Simulation summary

Task: estimate the PBEsol on r2SCAN+rVV10 geometries result for tetragonal (P4mm) PbZr$_{0.5}$Ti$_{0.5}$O$_{3}$(001) sandwiched between short-circuited Cr(001) electrodes (17 cation planes thick, ending in (Zr,Ti)O2, ordered alloy, bcc Cr strained to fit the film, abrupt single-domain model) (remark: the same calculation in HSE06 missed its lab check; carriers spilled into the film in r2SCAN+rVV10, so barriers and fields reflect a pinned band edge, not the interface).
Answer: conduction-band offset from the electrode Fermi level (P away from the interface) 0.47 eV, electron Schottky barrier height with polarization pointing toward the interface -0.10 eV, hole Schottky barrier height with polarization pointing away from the interface 1.93 eV and p-type SBH (polarization into the interface) 2.50 eV

Q: What does r2SCAN with HSE06 band edges give for the Na$_{i}$ defect in zincblende ZnS [F$\bar{4}$3m] (dopant-favourable growth limit, μ_Na − μ_Na(elemental) = -1.02 eV) (remark: a lower state may be missing; not checked against measurements)?
A: The defect formation energy ΔH$_{D}$,q (q = +1, E$_{F}$ = E$_{V}$) is -0.36 eV and the defect formation energy at mid-gap is 1.33 eV.

Q: What does r2SCAN molecular dynamics give for one impact of a neutral 4 eV Xe atom on bare (111) face of Pt (45° off-normal incidence, aimed along a line 0.89 Å from one top-layer Pt atom and 1.11 Å from another, substrate temperature 0 K) (remark: one trajectory, not a mean)?
A: The final translational energy E$_{f}$ of scattered Xe is 2.20 eV, the retained energy fraction of reflected Xe is 55.0 %, the θ$_{out}$ of reflected Xe w.r.t. the surface normal is 46 degrees and the scattering angle of reflected Xe relative to the incident direction is 89 degrees.

Q: What does LAK on r2SCAN geometries give for a Zn atom (bonded to 4 O; 3.63 Å from the defect) at an O vacancy holding one H (charge -1; as H on metal; the missing O was bonded to 2 In, 1 Ga and 1 Zn; nearest metals Zn at 2.0 Å, Ga at 2.1 Å, In at 2.3 Å, In at 2.5 Å and In at 3.2 Å) in amorphous multicomponent oxide with In, Ga and Zn cations in a mole ratio of 3:1:1 (remark: such values missed their lab check; a learned potential made the glass; it may ionize in a larger cell; metals trap two of the electrons, and in HSE06 such forms are almost never as stable as charge +1)?
A: The zinc-67 quadrupolar coupling C_Q is -29.2 MHz.